Simulation summary

When trigonal Hf3 S5 Ta1 Te3 [P3m1, No. 156] is calculated with DFT-LDA, the N(E) within ~0.4 eV of EF is 0.362 states/eV per atom.